Calculated properties

PBEsol ΔSCF on r2SCAN+rVV10 geometries run on low-cristobalite SiO2 (101) facet terminated by single silanols at 4.9/nm², N atom (in C16H41HfN4; bonded to H, 2 C and Hf; donating an H bond to O) of reacted Hf(NEt2)4 (turned into C16H41HfN4 (with H from the slab, on O)), adsorption density 0.61 nm⁻² (remark: not checked against measurements; other products may be lower) finished: core-level N 1s binding-energy shift (relative to N bonded to 2 C and Hf in gaseous Hf(NEt2)4) = 2.05 eV